Crystal  Symmetry  Method  Remark  net spin moment [μB/atom]
Mg2MoB4  No. 166  DFT (LDA)  -  0.0
Th7Mo2O16  No. 139  DFT-r2SCAN  -  0.0
NiZn15Si16P32  No. 3  DFT-r2SCAN  -  0.0
Pd5Bi  C2/m  DFT-r2SCAN  -  0.0
ScHf7TiN11  No. 8  DFT-r2SCAN  the magnetic order is undecided  0.0
MoPtSi  Pnma  DFT-r2SCAN  -  0.0
RbSc2OTe2  No. 123  DFT-r2SCAN  -  0.0
MoZn4In7Sn4Sb16  No. 81  r²SCAN+rVV10  -  0.1
Ce4NiSb4  No. 121  DFT (LDA)  -  0.3
Pr2Si2S7  No. 2  DFT-r2SCAN  4f moments left out  0.0
Fe15Co12Cu2Ga3  No. 123  DFT-r2SCAN  -  1.9
Nb7S12F  No. 146  r²SCAN+rVV10  -  0.0
CoNbO4  C2/m  DFT-r2SCAN  -  0.0
GeS  P21/m  r²SCAN+rVV10  -  0.0
Y18MgMo5O36  No. 143  r²SCAN+U  the magnetic order is undecided  0.0
YInWO6  No. 13  DFT-r2SCAN  -  0.0
Gd2MgHfO6  No. 11  DFT-r2SCAN  -  0.0
GeH2TeO6  No. 1  r²SCAN+rVV10  -  0.0
ZnSc3GaAl2O10  No. 15  DFT-r2SCAN  -  0.0
rocksalt lead sulfide  -  vdW-DF3-opt2  -  0.0
AgPt17S36  P-3m1  HSE06+D3  the magnetic order is undecided  0.0
Y2ThRu  Pnma  DFT-r2SCAN  -  0.0
Y5Tl2B8  R-3m  r²SCAN+rVV10  -  0.0
monoclinic strontium iron tungstate  -  DFT-r2SCAN  -  0.4